{"compound": "NiMoF6", "space_group": "R-3, rhombohedral", "method": "MGGAC", "remark": "doubtful", "average electron effective mass [m₀]": 8.00}
{"compound": "Li2GeSiS4", "space_group": "Fmm2, orthorhombic", "method": "GGA-PBEsol", "lowest Γ-point phonon frequency excluding acoustic modes (imaginary reported as negative) [1/cm]": 52.79, "mean clamped-ion dielectric constant": 7.083, "orientationally averaged refractive index in the long-wavelength limit": 2.661}